Calculated properties

- lanthanum cobalt silicide (LaCoSi), film with its surfaces parallel to the (100) planes, roughly 8 angstroms thick, using the ordered phase's crystallographic axes, outermost silicon atoms replaced by lead: DFT (PBE) mean distance to the nearest neighbour 2.528 Å, height between the outermost atoms 7.179 Å, distance from a replaced site to the nearest atom of the rest of the film 2.639 Å